Q: What does hybrid DFT (HSE06) give for a Bi-for-Sb substitution in ordered Ga0.5Al0.5Sb in P-4m2 (ordered phase of the alloy)?
A: The single stable charge state of the dopant is 0.00 e.